Simulation summary

Task: estimate the r2SCAN+rVV10 result for P-6m2 MoC(11-20) on P63/mmc BN(0001).
Answer: shortest distance across 1.74 Å and interface dipole 0.519 eV

Q: What does r2SCAN+rVV10 with HSE06 band edges give for GaSe(0001) [P-6m2] grown on trigonal ZrSe2(0001)?
A: The valence offset (film less substrate) is 0.366 eV and the conduction offset (film less substrate) is 1.30 eV.

Task: estimate the DFT (r2SCAN) result for hexagonal SiO2 [P61, no. 169].
Answer: electronic permittivity by r2SCAN 2.02
When SiO2 (phase not stated) is measured, the electronic permittivity is 2.37.

Task: estimate the HSE06 + SOC result for the In0.625Al0.1875Ga0.1875As/In0.6875Ga0.3125P interface, strained to InP (001).
Answer: electron barrier from the first layer into the second 0.246 eV, hole barrier from the first layer into the second 0.227 eV, calculated first layer's gap 0.856 eV and calculated second layer's gap 1.33 eV

Task: estimate the r2SCAN+rVV10 result for R-3c GaF3(01-12) on R-3c TeO3(01-12), fit 2.
Answer: work of separation 2.42 J/m², shortest distance across 1.86 Å and interface dipole 0.452 eV

Task: estimate the r2SCAN+rVV10 result for P42/mnm CrO2(100) on C2/m NbSb2(20-1).
Answer: work of separation 1.78 J/m², shortest distance across 1.85 Å and contact potential 1.73 eV

Task: estimate the DFT (r2SCAN) result for monoclinic gallium titanium oxide (Ga4Ti7O20) [C2/m, no. 12].
Answer: volume 10.7 Å³ per atom

Task: estimate the r2SCAN+rVV10 result for a cubic SrF2(111)/trigonal CaZn2As2(0001) junction.
Answer: work of separation 0.881 J/m², shortest distance across 2.13 Å and interface dipole -1.49 eV